| formula | space group | theory | E$_{f}$ [eV per atom] |
|---|---|---|---|
| trigonal ScIn$_{3}$O$_{3}$ | P$\bar{3}$ | r2SCAN | -1.98 |